First-principles data

| Compound | Symmetry | Method | Computed E_gap [eV] |
|---|---|---|---|
| Fe2SbSe | P-6m2 | PBEsol | 0.0 |